According to HSE06 hybrid DFT, a Ni_Sn center in 2H-tin(IV) sulfide (space group P-3m1, No. 164) (1 in 9) (remark: doubtful: it includes the strain energy of another functional's geometry) has a substitution energy of 1.10 eV.
At the vdW-DF-cx level, Sn substituting for Nb (site 1 of 4) in Nb6WIr (space group Amm2) (1 in 24) shows a density of states within about 0.4 eV of the Fermi level of 0.687 states/eV per atom.
At the PET-OMAD-S (machine-learned potential) level, a P_Sb center (5-fold site) in LaCu₂Sb₂ (space group Cmme, No. 67) (1 in 12) shows a substitution energy of -0.74 eV.
At the OFR2 level, a Cl_F center (5-fold site) in Fr₄TlF₅ (space group I4, No. 79) (1 in 15) (remark: doubtful: it includes the strain energy of another functional's geometry) shows a substitution energy of 1.65 eV.
According to r2SCAN meta-GGA, WMoPt₂ (space group P4/mmm, No. 123) has a density of states within about 0.4 eV of the Fermi level of 0.737 states/eV per atom.
At the PET-OMat-S (machine-learned potential) level, I substituting for Te in Pd7GaAs2Te2 (space group I4/mmm) (1 in 4) shows a substitution energy of 0.44 eV.
According to HISS, a Ge_As center (site 3 of 4) in In₃Al₃N₂As₄ (space group P3m1, No. 156) (1 in 12) has a density of states within about 0.4 eV of the Fermi level of 0.093 states/eV per atom.
According to EAM (force field), body-centered cubic tungsten has a longitudinal speed of sound in a polycrystal of 5.193 km/s, a transverse speed of sound in a polycrystal of 2.869 km/s and an elastic Debye temperature of 378.9 K. In the lab, it shows a longitudinal speed of sound of 5410 m/s (polycrystal, drawn), a transverse speed of sound of 2.9 km/s and a Debye temperature of 310 K (bcc, mean value).
According to GGA-PBEsol, Hf substituting for Sc in Sc2InAlN4 (space group Cmmm) (1 in 8) has a substitution energy of 0.42 eV.
According to r2SCAN+SOC, the (100) facet of CaAuCuGe₂ (space group I-4m2, No. 119) (6.3 Å film) has a work function of 4.10 eV.
According to SevenNet-0 (machine-learned potential), Rh₃Co₅ (space group P2/m, No. 10) has a formation energy of 0.06 eV per atom.
According to PET-OMat-S (machine-learned potential), a Mo_V center in Ti₂V₂GeSi (space group P4mm, No. 99) (1 in 8) has a substitution energy of 0.25 eV.
At the M06-SX level, In substituting for Mo in MgMoF6 (space group R-3) (1 in 4) shows a net spin moment of the cell of 5 μB and a largest spin moment on one atom of 1.481 μB.
According to HSE06 hybrid DFT, a B_Ga center (next to 4 Sb) in InGa₃P₂Sb₂ (space group P-4m2, No. 115) (1 in 12) has a substitution energy of 1.55 eV.
At the GGA-PBEsol level, YCo₂Ga₂ (space group P4/nmm, No. 129) shows a lowest optical phonon at the zone centre (negative if imaginary) of 59.14 cm⁻¹.
According to vdW-DF2, the (11-20) facet of AcCuF₆ (space group R-3m, No. 166) (10.7 Å film) has a calculated band gap of 0.57 eV.